DFT results

r²SCAN run on Ti₃AlC(001)/a-HfO₂/Ti₃AlC(001) stack, at interface 2 (remark: one small model of the interface) finished: electrode/dielectric interfacial bond density, Al (electrode) to Hf (oxide) = 4.3 per nm², d_avg(Al-Hf) across the electrode/oxide interface = 3.04 angstrom, electrode/dielectric interfacial bond density, Al (electrode) to O (oxide) = 3.6 per nm², d_avg(Al-O) across the electrode/oxide interface = 1.87 angstrom, electrode/dielectric interfacial bond density, Ti (electrode) to Hf (oxide) = 1.4 per nm², d_avg(Ti-Hf) across the electrode/oxide interface = 3.08 angstrom